PtPd2Ga (Fmmm) by HISS → atomic volume 14.7 Å³ per atom